Computed values

Compound & Space group & System & Method & Remark & Result \\
\hline
SiC & F$\bar{4}$3m, no. 216 & interstitial F at the perfect screw dislocation, Burgers vector 1/2⟨110⟩, line along ⟨110⟩, core structure: glide set, reconstructed with a double period, one defect per 12.3 Å of line & r2SCAN & this method missed its lab check in Si & defect–dislocation binding energy for q = +1, positive for attraction 6.20 eV \\
Si & Fd$\bar{3}$m, no. 227 & Mn_Si at the perfect screw dislocation, Burgers vector 1/2⟨110⟩, line along ⟨110⟩, core structure: glide set, reconstructed with a double period, one defect per 15.4 Å of line & HSE06 on r2SCAN geometries & the same calculation in r2SCAN missed its lab check & segregation energy to the dislocation with E$_F$ at VBM + 0.22 eV, sign chosen so that positive means attraction 1.48 eV; segregation energy to the dislocation with E$_F$ at VBM + 0.95 eV, sign chosen so that positive means attraction 1.19 eV \\